First-principles data

Cs<sub>2</sub>SnTe<sub>4</sub> (space group C2/c); r2SCAN+rVV10; net magnetic moment: 0.00 μB/atom
ordered Cs<sub>0.5</sub>Rb<sub>0.5</sub>Sc<sub>3</sub>Hf<sub>2</sub>N<sub>6</sub> (space group P2/m); DFT (r2SCAN); net magnetic moment: 0.00 μB/atom
β-diindium trisulfide; DFT (r2SCAN); net magnetic moment: 0.00 μB/atom
La6Be3Sc4Si3O24 (space group I-43d); hybrid DFT (HSE06); net magnetic moment: 0.00 μB/atom
C<sub>18</sub>InSi<sub>17</sub>Ta<sub>36</sub> (space group P-6m2); DFT (r2SCAN); net magnetic moment: 0.00 μB/atom
CuMg<sub>3</sub>S<sub>5</sub>Y (space group C2/m); DFT (r2SCAN); net magnetic moment: 0.00 μB/atom
CLu<sub>2</sub>Y (space group P6<sub>3</sub>mc); r2SCAN+D4 (remark: the magnetic order is undecided); net magnetic moment: 0.13 μB/atom
Al<sub>27</sub>AsBeC<sub>20</sub> (space group Cm); SCAN; net magnetic moment: 0.00 μB/atom
MnFe3N4 (space group Pmc21); DFT (r2SCAN); net magnetic moment: 0.12 μB/atom
Al<sub>2</sub>LiSbTe<sub>2</sub> (space group Cmc2<sub>1</sub>); r2SCAN+rVV10; net magnetic moment: 0.00 μB/atom
ruthenium monocarbide (space group F-43m); DFT (r2SCAN); net magnetic moment: 0.00 μB/atom
GaNiSn (space group Cmce); DFT (r2SCAN); net magnetic moment: 0.00 μB/atom